At the SevenNet-l3i5 (machine-learned potential) level, Zr2HfN3 in Immm shows an isotropic shear modulus μ (Hill approximation) of 122.9 GPa, a VRH-averaged elastic modulus E of 316.9 GPa, a ν (Hill average) of 0.289, a longitudinal wave velocity of the polycrystalline aggregate of 6.695 km/s, an aggregate shear-wave velocity V_S of 3.644 km/s and a θ_D^el of 527.9 K. According to PET-OMat-S (machine-learned potential), CdMn2GeO6 in No. 164 (remark: doubtful: it relaxed to a cell whose proportions differ from the given one's by over 8%) has an isotropic shear modulus μ (Hill approximation) of 20.12 GPa, a VRH-averaged elastic modulus E of 57.56 GPa, a c11 of 141.0 GPa, a c12 of 132.9 GPa, a c13 of 115.6 GPa and a c33 of 249.3 GPa.